Calculated properties

| compound | case | functional | remark | net Cu loading per cycle at T = 100 °C [atoms/nm²] |
|---|---|---|---|---|
| thermal ALD of Cu on Cu(111) from [CuCl]3, then SiH4 | doses: 10 Pa for 2 s then 100 Pa for 10 s, with 5 s purges | a mean-field microkinetic model on r2SCAN+rVV10//rev-vdW-DF2 (worse than guessing on published processes) | this model missed its lab check; growth may be false or begin too cold, as the functionals may put it too far downhill; some by-products' volatility is assumed; no growth of Cu, with solid Si favoured | 0.10 |